DFT (r2SCAN) predicts that the (210) cubic Laves phase HfW₂ surface has a surface energy of 3.41 J/m².

DFT (r2SCAN) predicts that magnesium orthotellurate in R-3, no. 148 has a depth of the self-trapped hole's level of 2.20 eV and a hole self-trapping energy of 0.80 eV.

DFT (r2SCAN) predicts that the (211) ScFe₂ surface in Fd-3m, no. 227 has a surface energy of 2.10 J/m².

DD-r2SCANH with spin-orbit coupling predicts that ZnBeO2 in I-42d has an excess of the least direct gap over the band gap by DD-r2SCANH of 0.00 eV.

r2SCAN, against HSE06's band edges gives a Mg monovacancy in magnesium orthogermanate in Fd-3m, no. 227 a defect's deepest level, from the nearer band edge of 2.45 eV.

DFT (r2SCAN) predicts that Hf₇NbN₈ in Fm-3m, no. 225 has a volume of 11.5 Å³ per atom.

r2SCAN+rVV10 gives the (211) surface of BaWO3 in Pm-3m a work function of 3.43 eV.

r2SCAN+rVV10 predicts that beta-lithium gallate has an electrons' distance to the next band at their edge of 3.45 eV, a holes' least distance to the next band, among the states near their edge of 0.01 eV, a hole mass in the lightest direction of 0.91 mₑ, a hole mass in the heaviest direction of 4.19 mₑ, a distance from the holes' edge to the other spin's of 0.00 eV and a holes' distance to the next band at their edge of 0.09 eV.

DFT (r2SCAN) gives the (11-20) ZrMn₂ surface in P6₃/mmc, no. 194 a surface energy of 1.98 J/m².

DFT (r2SCAN) predicts that MgFeGe in P4/nmm has a bulk modulus of 87 GPa.

hybrid DFT (HSE06) predicts that Ra₂Sb₂O₇ in P-1, no. 2 has a calculated band gap of 3.92 eV.

DFT (r2SCAN) gives Pd₃Zn in I4/mmm, no. 139 a formation energy of -0.34 eV per atom.

DFT (r2SCAN) predicts that Ti₃Zn₃C in Fd-3m, no. 227 has a formation energy of -0.52 eV per atom.

DFT (r2SCAN) gives Zn₂FeCr₃O₈ in R-3m, no. 166 a bulk modulus of 196 GPa.

DFT (r2SCAN) gives Mg3N2 in P-3m1 a bulk modulus of 119 GPa.

DFT (r2SCAN) predicts that Li2PdO3 in C2/m has a magnetic moment of 0.00 μB per atom.

B3LYP gives Cu8TiSn3S12 in P1 a formation energy of -0.57 eV per atom.

r2SCAN+D4 predicts that tantalum triselenide in P2₁/m, no. 11 has a formation energy of -0.76 eV per atom.

DFT (r2SCAN) gives V₄W₅Mo₂ in C2/m, no. 12 a shear modulus of 100 GPa and a Young's modulus of 268 GPa.

RPBE predicts that the (100) surface of CdBiSb in P1 (remark: relaxed again to a volume 10% larger than its try's) has an adsorption energy of CO by RPBE of -0.01 eV, an adsorption energy of COOH by RPBE of 0.08 eV and an adsorption energy of CO less that of COOH by RPBE of -0.09 eV.

DFT (r2SCAN) predicts that the (101) ScCoSn surface in Pnma, no. 62 (remark: on (101), next to Co and Sc) has an energy of CH4's fragments side by side in r2SCAN of -0.16 eV.

r2SCAN+rVV10 gives ScV₃O₉ in P2₁, no. 4 a volume of 10.2 Å³ per atom.

G0W0 with spin-orbit coupling gives Sr₃AlSb₃ in Cmce, no. 64 a calculated band gap of 1.18 eV. In the lab, it shows a band gap of 0.7 eV.

DFT (r2SCAN) gives a neutral O vacancy in KLaPdO3 in Immm a change of the net moment by a vacancy of 0.00 μB.